Computed values

Q: What does MACE-MPA-0 (machine-learned potential) give for monoclinic Al₅P₄As in Cm?
A: The formation enthalpy is -0.6 eV atom⁻¹.

Q: What does PBEsol give for orthorhombic NbRhP in Pnma?
A: The formation enthalpy is -1.0 eV atom⁻¹.

Q: What does r2SCAN+D3(BJ)-ATM give for monoclinic ScIn₄N₅ in Cm?
A: The formation enthalpy is -0.5 eV atom⁻¹.

Task: estimate the r2SCAN+D3(BJ) result for rhombohedral Zn₄Te₃Se in R-3m.
Answer: formation enthalpy -0.5 eV atom⁻¹

Task: estimate the LAK result for monoclinic Li₂Pb₂S₃ in C2/m (remark: doubtful: it includes the strain energy of another functional's geometry).
Answer: formation enthalpy -1.1 eV atom⁻¹

Task: estimate the PBEsol+D3(BJ) result for monoclinic SrCaAg in C2/m (remark: doubtful: it includes the strain energy of another functional's geometry).
Answer: formation enthalpy -0.1 eV atom⁻¹

Task: estimate the MACE-MPA-0+D3(BJ) (machine-learned potential) result for monoclinic Hf₂TiSnS₈ in C2/m.
Answer: formation enthalpy -1.3 eV atom⁻¹

Task: estimate the r2SCAN result for monoclinic Ag₂MnCr₂S₆ in C2/m.
Answer: formation enthalpy -0.8 eV atom⁻¹

Task: estimate the r2SCAN result for Mn2Co3Ge in Cmmm.
Answer: formation enthalpy -0.2 eV atom⁻¹

Q: What does HSE06 give for monoclinic YCuSi₃ in P2/m (remark: doubtful: it includes the strain energy of another functional's geometry)?
A: The formation enthalpy is -0.4 eV atom⁻¹.

Task: estimate the PBEsol result for tetragonal Ti₄Rh₈NiPd₃ in I4/mmm.
Answer: formation enthalpy -0.6 eV atom⁻¹

Q: What does rVV10 give for a 2D sheet of monoclinic Sb₆SeTe₈ in C2/m (1 layer)?
A: The formation enthalpy is 0.0 eV atom⁻¹.